Computed values

* monoclinic ZrO2 (space group P21/c), Cl on O's site next to Sr on Zr's site: PBE0 pairing energy (positive if bound) for Cl_O• + Sr_Zr′′ → (Cl_O–Sr_Zr)′ 1.04 eV, pairing energy (positive if bound) for Cl_O× + Sr_Zr′′ → (Cl_O–Sr_Zr)′′ 0.87 eV
* monoclinic MoV2O8 (space group C2/m): GW (G0W0 from HSE06) calculated E_gap 0.73 eV
* tetragonal IrNiCr2 (space group P4/mmm): r2SCAN meta-GGA principal component of the electric field gradient at the iridium site -0.05 ×10²¹ V/m², electric field gradient asymmetry η at the iridium nucleus 0.00, absolute value of the nuclear quadrupole coupling constant of iridium 1.07 MHz, max. NQR freq. (Ir) 0.535 MHz
* tetragonal Ga3AuNa (space group I4mm): r2SCAN meta-GGA principal component of the electric field gradient at the gold site -19.4 ×10²¹ V/m², electric field gradient asymmetry η at the gold nucleus 0.00
* hexagonal Ir6RuMn (space group P-6m2): r²SCAN + spin-orbit coupling MAE per unit volume 1.95 MJ/m³, E_MCA 1.4 meV per magnetic atom
* Mg3ZnO4 (space group Cmmm), interstitial Zn, in the growth that favours it most: r²SCAN with HSE06 band edges (remark: further charges may be stable) charge-state +2 formation energy (E_F at the VB maximum) -1.00 eV
* orthorhombic Cr3WB4 (space group Imm2): r²SCAN + spin-orbit coupling MAE per unit volume 0.58 MJ/m³, E_MCA 0.13 meV per magnetic atom
* Sr6AuZn (space group I4/mmm): r2SCAN meta-GGA plasma frequency 2.63 eV, v_F,rms 4.36 ×10⁵ m/s, ρ_0 × λ 33.1 ×10⁻¹⁶ Ω m², smallest principal plasma frequency 2.13 eV, highest plasma frequency ω_p in any direction 2.85 eV, figure of merit ρλ along the optimal transport axis 29.2 ×10⁻¹⁶ Ω m²
* tetragonal PdIrCo2 (space group P4/mmm): r2SCAN meta-GGA principal component of the electric field gradient at the iridium site 2.44 ×10²¹ V/m², electric field gradient asymmetry η at the iridium nucleus 0.00
* hexagonal Fe6TiGe6 (space group P6/mmm): r²SCAN + spin-orbit coupling orbital contribution to the Fe magnetic moment with spins oriented along the c axis 0.053 Bohr magnetons, Fe orbital magnetic moment (spin quantization axis along a) 0.054 Bohr magnetons
* rhombohedral Ga3Co14Y2 (space group R3m): r²SCAN + spin-orbit coupling MAE per unit volume -0.35 MJ/m³, E_MCA -0.039 meV per magnetic atom
* Ca4MgSi2N6 (space group Fddd), Mg vacancy, in the growth that favours it most: r²SCAN with HSE06 band edges charge-state +2 formation energy (E_F at the VB maximum) 3.39 eV